{"formula": "Ti3Ru4Al", "sg": "I4/mmm", "xc": "r2SCAN meta-GGA", "B0 [GPa]": 229}